Simulation summary

CaAl2Si2-type BaCd2As2 in P-3m1, (10-12) surface, ending in As over Cd / r2SCAN+rVV10 / tensile surface stress averaged over directions: 0.1 N/m
Sr<sub>5</sub>Cd<sub>2</sub>Sb<sub>5</sub>F (100) surface in Cmcm, No. 63, terminated by Sr<sub>5</sub>Cd<sub>2</sub>Sb<sub>5</sub>F over Sr<sub>5</sub>Cd<sub>2</sub>Sb<sub>5</sub>F / r2SCAN+rVV10 / tensile surface stress averaged over directions: 0.4 N/m
TiSnO<sub>4</sub> in Cm, No. 8, antimony-on-tin substitution (SbSn), Wyckoff position 2a (0.68, 0, 0.65) / r2SCAN with HSE06 band edges / transition level above valence band (+1/0): 3.17 eV / transition level below conduction band (+1/0): 0.50 eV
Pb0.486Sn0.514Te in Fm-3m, random alloy / r2SCAN+rVV10 / mean nearest neighbour distances (Pb–Te): 3.23 Å / mean nearest neighbour distances (Sn–Te): 3.19 Å
mawbyite (PbFe<sub>2</sub>(AsO<sub>4</sub>)<sub>2</sub>(OH)<sub>2</sub>), (20-1) facet, terminated by a half-occupied layer of PbFe<sub>2</sub> over 2 O, from the bulk band edges / r2SCAN+U / ionization potential: 7.3 eV
Sr<sub>4</sub>IrO<sub>6</sub> (11-20) surface in R-3c, No. 167, terminated by 2 Sr over 2 O, from the bulk band edges / r²SCAN / ionization potential: 2.4 eV
Ba3Sc2TaO9 in P-3m1, (10-10) surface, ending in BaScO over 2 O and BaTaO and, on the other side, ending in 2 O over BaScO, 2 O and BaTaO / r²SCAN / mean surface energy: 1.19 J/m² / mean tensile surface stress averaged over directions: 0.4 N/m
Rb<sub>4</sub>Fe<sub>2</sub>S<sub>5</sub> (001) surface in P-1, No. 2, terminated by S over Rb / r2SCAN+rVV10 / tensile surface stress averaged over directions: 0.3 N/m
MgGa<sub>2</sub>SiN<sub>4</sub> (101) surface in I-42m, No. 121, terminated by a half-occupied layer of Mg over N / r²SCAN / outer atoms move out from slab middle (Mg): -0.31 Å
ordered MgTe<sub>0.5</sub>Se<sub>0.5</sub> in Cm, No. 8, fluorine-on-selenium substitution (FSe), Wyckoff position 2a (0.93, 0, 0.29) / r2SCAN+rVV10 with HSE06 band edges / transition level above valence band (+1/0): 2.20 eV / transition level below conduction band (+1/0): 0.81 eV / transition level above valence band (0/-1): 2.40 eV / transition level below conduction band (0/-1): 0.62 eV
Pt<sub>2</sub>CrSe<sub>6</sub> in C2/m, No. 12 / r2SCAN+rVV10 / layer net moment: 2.66 μB per formula unit / layer thickness between outermost nuclei: 2.93 Å / layer strain when freed: -1.9 % / layer spacing in the crystal: 5.65 Å / shortest contact between layers: 3.45 Å
Ba<sub>3</sub>AlAs<sub>3</sub> (100) surface in Cmce, No. 64, terminated by 2 Ba over 2 As / r2SCAN+rVV10 / theoretical gap at face: 0.90 eV
ordered Sr<sub>0.5</sub>Ca<sub>0.5</sub>Se (10-17) surface in R-3m, No. 166, terminated by a half-occupied layer of Ca over Se, from the bulk band edges / r2SCAN+rVV10 / ionization potential: 4.7 eV
brannerite-type zinc metavanadate in C2/m, No. 12, nitrogen-on-oxygen substitution (N<sub>O</sub>), Wyck. 4i, x/a = 0.31, y/b = 0, z/c = 0.43 / HSE06 (remark: further charges may be stable) / transition level above valence band (+3/+2): 1.42 eV / transition level below conduction band (+3/+2): 2.57 eV / transition level above valence band (+2/+1): 1.91 eV / transition level below conduction band (+2/+1): 2.08 eV / transition level above valence band (+1/-1): 2.19 eV / transition level below conduction band (+1/-1): 1.79 eV
molybdenum sulfoselenide (0001) surface in P-6m2, No. 187, terminated by Se over Mo, from the bulk band edges / r2SCAN+rVV10 / electron affinity: 4.7 eV
Ba<sub>2</sub>Ca<sub>3</sub>Mg<sub>2</sub> (110) surface in Cmmm, No. 65, terminated by Ca over Ba / r²SCAN / work function: 2.8 eV
MgAl<sub>2</sub>TiO<sub>6</sub> in R3, No. 146, oxygen vacancy (VO), 9b position, fractional coordinates 0.06, 0.7, 0.28 / r2SCAN with HSE06 band edges (remark: further charges may be stable) / zero phonon line (hole capture at charge +1): 3.43 eV / relaxation energy (hole capture at charge +1): 1.14 eV / mean phonon energy (hole capture at charge +1): 68 meV / lower bound on the Huang Rhys factor (hole capture at charge +1): 16.8 / classical barrier to nonradiative capture (hole capture at charge +1): 1.15 eV / emission peak if radiative (hole capture at charge +1): 2.29 eV
Sr<sub>6</sub>Mg<sub>23</sub> (110) surface in Fm-3m, No. 225, terminated by 2 Mg over 2 Sr / r²SCAN / work function: 3.2 eV
indium monoantimonide, self-trapped electron polaron / r2SCAN+rVV10 (remark: no self-trapped carrier was found) / trapping energy: 0.00 eV
SrY2S4 in Pnma / r²SCAN / theoretical band gap: 2.2 eV [measured: band gap = 3.1 eV (orthorhombic)]
BiZrO<sub>4</sub> (01-1) surface in P-1, No. 2, terminated by O over O and O, from the bulk band edges / r²SCAN / electron affinity: 4.7 eV
Ga<sub>2</sub>SnSe<sub>4</sub> in Cccm, No. 66, selenium vacancy (VSe), at fractional coordinates (0.23, 0.92, 0), position 8l / HSE06 (remark: further charges may be stable; The perfect crystal gains by a distortion that a defect or a carrier set off in another calculation, so it is probably unstable at 0 K, and these numbers are for the undistorted form) / transition level above valence band (+2/0): 0.99 eV / transition level below conduction band (+2/0): 1.03 eV
ordered Hf<sub>0.75</sub>Zr<sub>0.25</sub>O<sub>2</sub> in P1, No. 1, neodymium-on-zirconium substitution (NdZr) / r2SCAN with HSE06 band edges / unpaired electrons outside 4f shells (charge +1): 0.00 / unpaired electrons outside 4f shells (charge 0): 1 / unpaired electrons outside 4f shells (charge -1): 0.00
SrMg2Sb2 in P-3m1, Li on Sr's site, in the growth that favours it most / r2SCAN+rVV10 with HSE06 band edges / formation energy with Fermi level in mid gap: 0.33 eV
karrooite (MgTi2O5) in Cmcm, O vacancy, site 8f at 0 0.05 0.11 / r2SCAN with HSE06 band edges (remark: further charges may be stable) / zero phonon line (hole capture at charge +1): 3.70 eV / relaxation energy (hole capture at charge +1): 0.99 eV / mean phonon energy (hole capture at charge +1): 86 meV / lower bound on the Huang Rhys factor (hole capture at charge +1): 11.5 / classical barrier to nonradiative capture (hole capture at charge +1): 1.86 eV / emission peak if radiative (hole capture at charge +1): 2.71 eV
orthorhombic barium metagermanate, thulium-on-barium substitution (TmBa) / HSE06 (remark: 4f levels left out) / transition level above valence band (+1/-1): 4.19 eV / transition level below conduction band (+1/-1): 1.30 eV
strontium gallate in P2<sub>1</sub>/c, No. 14, Ga–Sr exchange defect, charge: 0 / r²SCAN (remark: ends as another defect, in which an exchanged atom lies far from the site that it was given) / energy to exchange two nearby atoms: 3.82 eV
Ba<sub>3</sub>Te<sub>2</sub>O<sub>9</sub> in P6<sub>3</sub>/mmc, No. 194, arsenic-on-tellurium substitution (AsTe) / HSE06 / transition level above valence band (0/-1): 1.09 eV / transition level below conduction band (0/-1): 3.40 eV
Fr<sub>3</sub>Lu(PO<sub>4</sub>)<sub>2</sub> in P-3m1, No. 164, nitrogen-on-oxygen substitution (NO), Wyck. 6i, x/a = 0.19, y/b = 0.81, z/c = 0.64 / r2SCAN with HSE06 band edges / unpaired electrons (charge +1): 2 / unpaired electrons (charge 0): 1 / unpaired electrons (charge -1): 0.00
CrB-type vanadium monoboride (001) surface, terminated by VB over VB / r²SCAN / surface energy: 4.1 J/m²
LaNi<sub>2</sub>Al<sub>5</sub> (100) surface in Immm, No. 71, terminated by LaNi<sub>2</sub>Al<sub>5</sub> over LaNi<sub>2</sub>Al<sub>5</sub> / r²SCAN / outer atoms move out from slab middle (Ni): -0.12 Å / outer atoms move out from slab middle (La): -0.01 Å / outer atoms move out from slab middle (Al): 0.01 Å
As<sub>2</sub>Se<sub>2</sub>S in R3m, No. 160 / r2SCAN+rVV10 / layer strain when freed: -0.3 % / layer spacing in the crystal: 9.24 Å / shortest contact between layers: 3.62 Å